Computed values

* TlSeS (space group C2): r2SCAN+rVV10 bulk modulus B 25 GPa